First-principles data

Task: estimate the DFT-LDA result for a two-dimensional (2D) nanosheet of PbSnNF [Pmm2] (thickness 1 layer).
Answer: calculated E<sub>g</sub>^dir 0.847 eV